Computed values

When CdZrN2 in R-3m is calculated with vdW-DF-cx, the calculated E_g is 1.7 eV.

We ran PBE on Ni6Pr3Si2 in Im-3m and found that its ΔH_f is -0.5 eV atom⁻¹.

When AsClCrCu in R3m is calculated with PET-OMat-S (machine-learned potential), the V/N is 19 Å³ per atom.

We ran CHGNet 0.3.0 (machine-learned potential) on F6SnTl2 in P-3m1 and found that its elastic tensor component C44 is 7.24 GPa, its Voigt-Reuss-Hill Poisson ratio ν_VRH is 0.334, its v_L (polycrystal) is 2.182 km s⁻¹, its polycrystalline shear wave velocity is 1.091 km s⁻¹ and its elastic-constant Debye temperature T_D is 137.3 K.